Simulation summary

Ti6Co5 [Cmmm, #65]
functional: r2SCAN meta-GGA
magnetic moment: 0.22 Bohr magnetons per atom

2H-copper(I) aluminate
functional: r2SCAN meta-GGA
formation enthalpy: -2.30 eV per atom

Hf3Nb2Ge3 [P63/mcm, #193]
functional: r2SCAN meta-GGA
formation enthalpy: -0.73 eV per atom

RbHgI3 [P21/c, #14], neutral I vacancy, μ_I at the I-rich limit
functional: r2SCAN+rVV10
formation energy: 1.81 eV

KNaTiO3 [C2/c, #15]
functional: DD-RSH-CAM
theoretical DD-RSH-CAM band gap: 7.89 eV

magnesium tetraboride (210) surface [Pnma, #62]
functional: r2SCAN+rVV10
remark: about 1.6 eV less on a face of like energy
electron affinity at the semilocal level: 3.37 eV
depth of the valence band maximum below the vacuum level in semilocal DFT: 3.80 eV

Sr3Pt4In4 [Immm, #71]
functional: r2SCAN meta-GGA
cell volume per atom: 23.6 Å³/atom

CuGeSiP3 [Cm, #8]
functional: DFT (PBEsol)
K_0: 97 GPa